Computed values

Task: estimate the r2SCAN meta-GGA result for an O atom (bonded to 1 Ga and 3 Zn; 3.69 Å from the defect) at an O vacancy (charge +2; the missing O was bonded to 4 Zn; nearest metals Zn at 2.4 Å, Zn at 2.5 Å, Zn at 2.7 Å, Zn at 2.8 Å and Zn at 3.2 Å) in amorphous Ga-Zn oxide (Ga:Zn = 1:2) (remark: not checked against measurements; a learned potential made the glass; without the cell's charged background, about 0.2 eV higher per unit of positive charge; with the core hole its sign may differ).
Answer: O 1s binding energy shift in the initial-state approximation, relative to the O mean in the pristine film 0.23 eV and O 1s binding energy shift without final-state effects, relative to the same atom in the absence of the defect -0.08 eV

Task: estimate the r2SCAN meta-GGA result for an O atom (bonded to 1 Ga and 2 Zn; 3.78 Å from the defect) at an O vacancy with one H 2.8 Å away (charge -1; as H on metal; the missing O was bonded to 3 Ga; the metals nearest to the vacant site are Ga at 1.5 Å, Ga at 1.6 Å, Ga at 2.3 Å, Ga at 2.9 Å and Ga at 3.1 Å) in amorphous gallium zinc oxide with an atomic Ga:Zn ratio of 5:1 (remark: not checked against measurements; a learned potential made the glass; metals trap two of the electrons; without the cell's charged background, about 0.2 eV higher per unit of positive charge; with the core hole its sign may differ).
Answer: O 1s binding energy shift in the initial-state approximation, relative to the O mean in the pristine film -0.46 eV and O 1s binding energy shift without final-state effects, relative to the same atom in the absence of the defect -0.03 eV

Q: What does r2SCAN meta-GGA give for an O atom (bonded to 1 In, 1 Ga and 1 Zn; 3.05 Å from the defect) at an O vacancy holding one H (charge +1; as H on metal; the missing O was bonded to 2 In, 1 Ga and 1 Zn; nearest metals Ga at 1.7 Å, In at 2.2 Å, In at 2.5 Å, Zn at 2.5 Å and Ga at 3.2 Å) in amorphous InGaZnO_x (In/Ga/Zn molar ratio 2/1/3) (remark: not checked against measurements; a learned potential made the glass; without the cell's charged background, about 0.2 eV higher per unit of positive charge; with the core hole its sign may differ)?
A: The O 1s binding energy shift in the initial-state approximation, relative to the O mean in the pristine film is -0.02 eV and the O 1s binding energy shift without final-state effects, relative to the same atom in the absence of the defect is 0.13 eV.

Task: estimate the r2SCAN meta-GGA result for an O atom (bonded to 3 Ga; 3.10 Å from the defect) at interstitial H (charge -1; as H on metal; nearest metals Ga at 1.5 Å, Ga at 2.4 Å, Ga at 3.1 Å, Ga at 3.2 Å and Ga at 3.3 Å) in amorphous-phase Ga2O3 (remark: not checked against measurements; a learned potential made the glass; usually not the lowest form at this charge; without the cell's charged background, about 0.2 eV higher per unit of positive charge; with the core hole its sign may differ).
Answer: O 1s binding energy shift in the initial-state approximation, relative to the O mean in the pristine film 0.03 eV and O 1s binding energy shift without final-state effects, relative to the same atom in the absence of the defect -0.34 eV

Q: What does r2SCAN meta-GGA give for an O atom (bonded to 3 In and 1 Ga; 3.05 Å from the defect) at an O vacancy holding one H (charge -1; as H on metal; the missing O was bonded to 2 In and 1 Ga; nearest metals In at 1.9 Å, In at 1.9 Å, Ga at 1.9 Å, In at 3.3 Å and Ga at 3.5 Å) in amorphous indium gallium oxide with an atomic In:Ga ratio of 1:2 (remark: not checked against measurements; a learned potential made the glass; metals trap two of the electrons, and in HSE06 such forms are almost never as stable as charge +1; without the cell's charged background, about 0.2 eV higher per unit of positive charge; with the core hole its sign may differ)?
A: The O 1s binding energy shift in the initial-state approximation, relative to the O mean in the pristine film is 0.27 eV and the O 1s binding energy shift without final-state effects, relative to the same atom in the absence of the defect is 0.05 eV.

Task: estimate the r2SCAN meta-GGA result for an O atom (of a hydroxyl; neighbours In at 2.16 Å (which has 6 O), In at 2.17 Å (5 O), In at 2.33 Å (5 O); H at 0.990 Å; 0.99 Å from the defect) at interstitial H (charge +1; as a hydroxyl; nearest metals In at 2.6 Å, In at 2.6 Å, In at 2.7 Å, Zn at 2.8 Å and Zn at 2.9 Å) in amorphous indium zinc oxide with an atomic In:Zn ratio of 2:1 (remark: not checked against measurements; a learned potential made the glass; without the cell's charged background, about 0.2 eV higher per unit of positive charge; with the core hole its sign may differ).
Answer: O 1s binding energy shift in the initial-state approximation, relative to the O mean in the pristine film 1.25 eV and O 1s binding energy shift without final-state effects, relative to the same atom in the absence of the defect 1.71 eV

Q: What does r2SCAN meta-GGA give for an O atom (bonded to 3 In and 1 Zn; 3.29 Å from the defect) at an O vacancy holding one H (charge +1; as H on metal; the missing O was bonded to 3 In; nearest metals In at 2.1 Å, In at 2.2 Å, In at 2.2 Å, In at 3.0 Å and In at 3.5 Å) in amorphous In-Ga-Zn oxide (In:Ga:Zn = 4:1:1) (remark: not checked against measurements; a learned potential made the glass; without the cell's charged background, about 0.2 eV higher per unit of positive charge; with the core hole its sign may differ)?
A: The O 1s binding energy shift in the initial-state approximation, relative to the O mean in the pristine film is 0.38 eV and the O 1s binding energy shift without final-state effects, relative to the same atom in the absence of the defect is 0.09 eV.

Q: What does r2SCAN meta-GGA give for an O atom (neighbours Ga at 1.81 Å (which has 4 O), Zn at 1.86 Å (4 O), Zn at 1.93 Å (4 O)) in amorphous InGaZnO_x (In/Ga/Zn molar ratio 1/1/4) (quenched sample no. 6, free of defects) (remark: not checked against measurements; a learned potential made the glass)?
A: The O 1s binding energy shift in the initial-state approximation, relative to the O mean in the pristine film is -0.05 eV.

Task: estimate the r2SCAN meta-GGA result for an O atom (bonded to 1 In, 1 Ga and 2 Zn; 3.67 Å from the defect) at an O vacancy with one H 3.1 Å away (charge -1; as H on metal; the missing O was bonded to 1 Ga and 2 Zn; the metals nearest to the vacant site are Zn at 1.6 Å, Ga at 1.6 Å, Zn at 2.2 Å, Zn at 2.6 Å and In at 3.3 Å) in amorphous InGaZnO_x (In/Ga/Zn molar ratio 2/1/1) (remark: not checked against measurements; a learned potential made the glass; the structure isn't a minimum in HSE06; it may ionize in a larger cell; metals trap two of the electrons, and in HSE06 such forms are almost never as stable as charge +1; without the cell's charged background, about 0.2 eV higher per unit of positive charge; with the core hole its sign may differ).
Answer: O 1s binding energy shift in the initial-state approximation, relative to the O mean in the pristine film 0.04 eV and O 1s binding energy shift without final-state effects, relative to the same atom in the absence of the defect -0.40 eV

Q: What does r2SCAN meta-GGA give for an O atom (bonded to 3 In and 1 Zn; 3.85 Å from the defect) at interstitial H (charge -1; as H on metal; nearest metals In at 1.8 Å, In at 2.3 Å, In at 2.5 Å, In at 3.1 Å and In at 3.1 Å) in amorphous In-Zn oxide (In:Zn = 5:1) (remark: not checked against measurements; a learned potential made the glass; usually not the lowest form at this charge; includes a lasting rearrangement of the glass; without the cell's charged background, about 0.2 eV higher per unit of positive charge; with the core hole its sign may differ)?
A: The O 1s binding energy shift in the initial-state approximation, relative to the O mean in the pristine film is 0.69 eV and the O 1s binding energy shift without final-state effects, relative to the same atom in the absence of the defect is 0.16 eV.

Task: estimate the r2SCAN meta-GGA result for an O atom (neighbours Zn at 1.90 Å (which has 4 O), Zn at 1.96 Å (3 O), In at 2.05 Å (6 O), Zn at 2.29 Å (4 O); 2.52 Å from the defect) at an O vacancy with one H 2.3 Å away (charge -1; as H on metal; the missing O was bonded to 1 In and 3 Zn; the metals nearest to the vacant site are In at 1.9 Å, Zn at 2.0 Å, Zn at 2.2 Å, Zn at 2.2 Å and In at 3.0 Å) in amorphous indium zinc oxide with an atomic In:Zn ratio of 1:1 (remark: not checked against measurements; a learned potential made the glass; it may ionize in a larger cell; metals trap two of the electrons, and in HSE06 such forms are almost never as stable as charge +1; without the cell's charged background, about 0.2 eV higher per unit of positive charge; with the core hole its sign may differ).
Answer: O 1s binding energy shift in the initial-state approximation, relative to the O mean in the pristine film -0.34 eV and O 1s binding energy shift without final-state effects, relative to the same atom in the absence of the defect -0.84 eV

Task: estimate the r2SCAN meta-GGA result for an O atom (bonded to 3 Ga; to 1 In and 2 Ga without the defect; 2.65 Å from the defect) at interstitial H (charge -1; as H on metal; nearest metals In at 1.7 Å, Ga at 2.7 Å, In at 2.8 Å, Ga at 2.8 Å and Ga at 3.4 Å) in amorphous In-Ga oxide (In:Ga = 1:1) (remark: not checked against measurements; a learned potential made the glass; usually not the lowest form at this charge; without the cell's charged background, about 0.2 eV higher per unit of positive charge; with the core hole its sign may differ).
Answer: O 1s binding energy shift in the initial-state approximation, relative to the O mean in the pristine film 0.06 eV and O 1s binding energy shift without final-state effects, relative to the same atom in the absence of the defect -0.09 eV

Task: estimate the r2SCAN meta-GGA result for an O atom (bonded to 3 Zn; 3.91 Å from the defect) at an O vacancy holding one H (charge -1; as H on metal; the missing O was bonded to 1 Ga and 2 Zn; nearest metals Ga at 1.5 Å, Zn at 1.5 Å, Zn at 1.9 Å, Zn at 3.1 Å and Zn at 3.2 Å) in amorphous gallium zinc oxide with an atomic Ga:Zn ratio of 1:5 (remark: not checked against measurements; a learned potential made the glass; it may ionize in a larger cell; metals trap two of the electrons, and in HSE06 such forms are almost never as stable as charge +1; without the cell's charged background, about 0.2 eV higher per unit of positive charge; with the core hole its sign may differ).
Answer: O 1s binding energy shift in the initial-state approximation, relative to the O mean in the pristine film -0.63 eV and O 1s binding energy shift without final-state effects, relative to the same atom in the absence of the defect -0.09 eV

Q: What does r2SCAN meta-GGA give for an O atom (bonded to 2 Ga and 1 Zn; 3.32 Å from the defect) at an O vacancy (charge +2; the missing O was bonded to 2 Ga and 1 Zn; nearest metals Zn at 2.5 Å, Ga at 2.9 Å, Ga at 2.9 Å, Zn at 2.9 Å and Ga at 3.1 Å) in amorphous gallium zinc oxide with an atomic Ga:Zn ratio of 1:1 (remark: not checked against measurements; a learned potential made the glass; includes a lasting rearrangement of the glass; without the cell's charged background, about 0.2 eV higher per unit of positive charge; with the core hole its sign may differ)?
A: The O 1s binding energy shift in the initial-state approximation, relative to the O mean in the pristine film is 0.35 eV and the O 1s binding energy shift without final-state effects, relative to the same atom in the absence of the defect is 0.14 eV.

Task: estimate the r2SCAN meta-GGA result for an O atom (bonded to 1 Ga and 2 Zn; 3.90 Å from the defect) at an O vacancy holding one H (charge -1; as H on metal; the missing O was bonded to 2 In and 2 Zn; nearest metals Zn at 1.7 Å, Zn at 2.0 Å, In at 2.1 Å, In at 2.1 Å and In at 3.1 Å) in amorphous In-Ga-Zn oxide (In:Ga:Zn = 1:1:2) (remark: not checked against measurements; a learned potential made the glass; it may ionize in a larger cell; metals trap two of the electrons, and in HSE06 such forms are almost never as stable as charge +1; without the cell's charged background, about 0.2 eV higher per unit of positive charge; with the core hole its sign may differ).
Answer: O 1s binding energy shift in the initial-state approximation, relative to the O mean in the pristine film -0.61 eV and O 1s binding energy shift without final-state effects, relative to the same atom in the absence of the defect -0.10 eV

Task: estimate the r2SCAN meta-GGA result for an O atom (bonded to 3 In and 1 Ga; 2.99 Å from the defect) at an O vacancy holding one H (charge +1; as H on metal; the missing O was bonded to 2 In and 2 Ga; nearest metals Ga at 2.0 Å, In at 2.0 Å, In at 2.2 Å, Ga at 2.5 Å and Ga at 3.7 Å) in amorphous In-Ga oxide (In:Ga = 2:1) (remark: not checked against measurements; a learned potential made the glass; without the cell's charged background, about 0.2 eV higher per unit of positive charge; with the core hole its sign may differ).
Answer: O 1s binding energy shift in the initial-state approximation, relative to the O mean in the pristine film 0.33 eV and O 1s binding energy shift without final-state effects, relative to the same atom in the absence of the defect 0.20 eV

Q: What does r2SCAN meta-GGA give for an O atom (bonded to 1 Ga and 2 Zn; 3.92 Å from the defect) at an O vacancy holding two H (charge 0; as two H on metals; the missing O was bonded to 3 In and 1 Ga; nearest metals Ga at 1.9 Å, In at 2.3 Å, In at 2.4 Å, In at 2.8 Å and Zn at 3.3 Å) in low-density non-crystalline InGaZnO4 (mass density 5.53 g/cm³) (remark: not checked against measurements; a learned potential made the glass; includes a lasting rearrangement of the glass; with the core hole its sign may differ)?
A: The O 1s binding energy shift in the initial-state approximation, relative to the O mean in the pristine film is -0.25 eV and the O 1s binding energy shift without final-state effects, relative to the same atom in the absence of the defect is -0.19 eV.

Q: What does r2SCAN meta-GGA give for an O atom (bonded to 1 In and 2 Ga; 2.76 Å from the defect) at an O vacancy (charge +2; the missing O was bonded to 1 In and 2 Ga; nearest metals Ga at 2.1 Å, Ga at 2.4 Å, In at 2.5 Å, Ga at 3.6 Å and Ga at 3.6 Å) in amorphous indium gallium oxide with an atomic In:Ga ratio of 1:5 (remark: not checked against measurements; a learned potential made the glass; includes a lasting rearrangement of the glass; without the cell's charged background, about 0.2 eV higher per unit of positive charge; with the core hole its sign may differ)?
A: The O 1s binding energy shift in the initial-state approximation, relative to the O mean in the pristine film is 0.24 eV and the O 1s binding energy shift without final-state effects, relative to the same atom in the absence of the defect is 0.01 eV.

Task: estimate the r2SCAN meta-GGA result for an O atom (bonded to 3 Ga; 2.82 Å from the defect) at an O vacancy holding one H (charge +1; as H on metal; the missing O was bonded to 1 In and 2 Ga; nearest metals Ga at 2.0 Å, In at 2.1 Å, Ga at 2.2 Å, Ga at 3.1 Å and In at 3.6 Å) in amorphous InGaZnO_x (In/Ga/Zn molar ratio 1/4/1) (remark: not checked against measurements; a learned potential made the glass; without the cell's charged background, about 0.2 eV higher per unit of positive charge; with the core hole its sign may differ).
Answer: O 1s binding energy shift in the initial-state approximation, relative to the O mean in the pristine film -0.29 eV and O 1s binding energy shift without final-state effects, relative to the same atom in the absence of the defect -0.08 eV

Task: estimate the r2SCAN meta-GGA result for an O atom (bonded to 2 In, 1 Ga and 1 Zn; 3.27 Å from the defect) at interstitial H (charge -1; as H on metal; nearest metals Zn at 1.7 Å, Ga at 1.9 Å, Zn at 2.4 Å, Ga at 2.5 Å and In at 3.4 Å) in amorphous InGaZnO_x (In/Ga/Zn molar ratio 1/2/1) (remark: not checked against measurements; a learned potential made the glass; usually not the lowest form at this charge; without the cell's charged background, about 0.2 eV higher per unit of positive charge; with the core hole its sign may differ).
Answer: O 1s binding energy shift in the initial-state approximation, relative to the O mean in the pristine film -0.45 eV and O 1s binding energy shift without final-state effects, relative to the same atom in the absence of the defect 0.00 eV

Task: estimate the r2SCAN meta-GGA result for an O atom (bonded to 3 In and 1 Ga; 3.87 Å from the defect) at interstitial H (charge +1; as a hydroxyl; nearest metals Ga at 2.5 Å, In at 2.6 Å, In at 2.6 Å, In at 2.8 Å and Zn at 3.2 Å) in amorphous InGaZnO_x (In/Ga/Zn molar ratio 2/3/1) (remark: not checked against measurements; a learned potential made the glass; includes a lasting rearrangement of the glass; without the cell's charged background, about 0.2 eV higher per unit of positive charge; with the core hole its sign may differ).
Answer: O 1s binding energy shift in the initial-state approximation, relative to the O mean in the pristine film 0.01 eV and O 1s binding energy shift without final-state effects, relative to the same atom in the absence of the defect 0.15 eV

Task: estimate the r2SCAN meta-GGA result for an O atom (bonded to 4 Zn; to 5 Zn without the defect; 1.67 Å from the defect) at an O vacancy (charge +2; the missing O was bonded to 1 In and 3 Zn; nearest metals Zn at 2.0 Å, Zn at 2.0 Å, In at 2.4 Å, Zn at 2.5 Å and Zn at 2.9 Å) in amorphous InGaZnO_x (In/Ga/Zn molar ratio 1/3/6) (remark: not checked against measurements; a learned potential made the glass; without the cell's charged background, about 0.2 eV higher per unit of positive charge; with the core hole its sign may differ).
Answer: O 1s binding energy shift in the initial-state approximation, relative to the O mean in the pristine film 0.09 eV and O 1s binding energy shift without final-state effects, relative to the same atom in the absence of the defect 0.25 eV

Task: estimate the r2SCAN meta-GGA result for an O atom (bonded to 2 In, 1 Ga and 1 Zn; 2.88 Å from the defect) at an O vacancy (charge +2; the missing O was bonded to 3 In and 1 Zn; nearest metals Zn at 2.1 Å, In at 2.3 Å, In at 2.4 Å, In at 2.6 Å and Ga at 3.8 Å) in amorphous InGaZnO_x (In/Ga/Zn molar ratio 3/1/1) (remark: not checked against measurements; a learned potential made the glass; without the cell's charged background, about 0.2 eV higher per unit of positive charge; with the core hole its sign may differ).
Answer: O 1s binding energy shift in the initial-state approximation, relative to the O mean in the pristine film 0.35 eV and O 1s binding energy shift without final-state effects, relative to the same atom in the absence of the defect 0.25 eV

Task: estimate the r2SCAN meta-GGA result for an O atom (bonded to 3 In and 1 Ga; 2.58 Å from the defect) at an O vacancy with one H 3.2 Å away (charge -1; as H on metal; the missing O was bonded to 4 In; the metals nearest to the vacant site are In at 1.8 Å, In at 1.8 Å, In at 2.4 Å, In at 3.8 Å and In at 3.8 Å) in amorphous In-Ga oxide (In:Ga = 3:1) (remark: not checked against measurements; a learned potential made the glass; metals trap two of the electrons, and in HSE06 such forms are almost never as stable as charge +1; without the cell's charged background, about 0.2 eV higher per unit of positive charge; with the core hole its sign may differ).
Answer: O 1s binding energy shift in the initial-state approximation, relative to the O mean in the pristine film -0.53 eV and O 1s binding energy shift without final-state effects, relative to the same atom in the absence of the defect -0.31 eV